{"formula": "1212-type TlSr2YCu2O7", "xc": "r2SCAN+U", "calculated least direct gap [eV]": 1.52, "calculated band gap with spin-orbit coupling [eV]": 1.22}
{"formula": "Cu1 Pd2 Pt6", "sg": "P-6m2, #187", "xc": "r²SCAN", "interband ε2 (3 eV)": 11, "interband ε2 (5 eV)": 4.7}
{"formula": "Mg2 Pt1 Si2", "sg": "C2/m, #12", "xc": "r²SCAN", "remark": "metallic, and in good metals electrons carry most of the heat", "bulk over shear modulus": 2.70, "longitudinal sound speed [km/s]": 5.17, "transverse sound speed [km/s]": 2.57, "mean sound speed [km/s]": 2.89, "Debye temperature [K]": 334, "minimum lattice thermal conductivity [W/(m K)]": 0.86}
{"formula": "CrAu3", "sg": "P63/mmc", "xc": "r²SCAN", "largest spin moment within a sphere [μB]": 3.86}
{"formula": "Hf1 Mg1 Rh2", "sg": "P4/mmm, #123", "xc": "r²SCAN", "reflectance (450 nm) [%]": 50, "reflectance (550 nm) [%]": 51, "reflectance (633 nm) [%]": 54, "reflectance (650 nm) [%]": 55}
{"formula": "Br8 Sn2 Tl1 Y1", "sg": "P2/m, #10", "xc": "r2SCAN+rVV10", "mean Bader charge (Tl) [e]": 0.69, "mean Bader charge (Y) [e]": 2.09, "mean Bader charge (Sn) [e]": 1.23, "mean Bader charge (Br) [e]": -0.66}
{"formula": "Au3 Ba2 Ga1 Ge4", "sg": "P-4m2, #115", "xc": "r²SCAN", "resistivity times mean free path along worst axis [×10⁻¹⁶ Ω m²]": 52.7}
{"formula": "Co7 Cu2 Zr3", "sg": "R-3m, #166", "xc": "r²SCAN", "states at the Fermi level [per eV per atom]": 0.59}